Calculated properties

In6MoO12 (R-3, #148), Mo antisite on the In site
functional: r2SCAN with HSE06 band edges
remark: further charges may be stable
(2+/0) level relative to the valence band maximum: 3.22 eV
(2+/0) level's depth below the conduction band minimum: 0.45 eV